Computed values

Formula; System; Functional; Remark; d_min(W–W) [Å]; Maximum W–W bond length [Å]; Distance from surface W to the bonded O atom of the adsorbate [Å]; Distance from surface W to the bonded Si atom of the adsorbate [Å]
clean W(110); "surface W atom (bonded to 10 W, and to O and Si of the adsorbate; 0.1 Å above the adsorbate-free surface's top heavy atom) beside intact adsorbed Si(OEt)4, 0.88 nm⁻² coverage"; r²SCAN+rVV10; "partly dissociated, with a bond stretched by over 18%; at best metastable, as a reacted form is lower"; 2.72; 3.24; 2.32; 2.57